{"formula": "ST12 Ge", "case": "(203)-oriented surface", "xc": "r²SCAN", "surface energy [J m⁻²]": 0.85, "measured": "Ge (Fd-3m): surface energy = 1.06 J/m² ({111} implied)"}
{"formula": "Hg2Pd5Y", "sg": "I4/mmm, No. 139", "case": "(114)-oriented surface", "xc": "r²SCAN", "surface energy [J m⁻²]": 1.08}
{"formula": "Sc3RbO5", "sg": "C2/m, No. 12", "xc": "r²SCAN+rVV10", "net magnetic moment μ [μB per atom]": 0.00}
{"formula": "La4O5Te", "sg": "P-3m1, No. 164", "case": "(01-13)-oriented surface", "xc": "r²SCAN", "surface energy [J m⁻²]": 0.71}